Simulation summary

[r2SCAN with HSE06 band edges] β-Ga2O3 (C2/m), interstitial Cu: emission linewidth at 300 K for electron capture by the +2 charge state = 0.65 eV